IrCo$_{3}$Ti$_{4}$P$_{4}$ (#215) (in the Ti$_{4}$Co$_{3}$IrAs$_{4}$ lattice) was studied in evGW0@r2SCAN, where its theoretical bandgap equals 1.5 eV.

AlScMgTe$_{4}$ (#82) was studied in hybrid DFT (HSE06), where its theoretical direct gap E$_{g}$,dir equals 2.514 eV and its harmonic average of the effective mass of holes over crystal directions equals 0.933 m₀.